DFT results

formula  space group  method  theoretical direct band gap [eV]
CoInZrSe3 (cobalt indium zirconium selenide)  Cmcm  HSE06  0.83
Rb6KO4 (rubidium potassium oxide)  P63mc  HSE06  0.26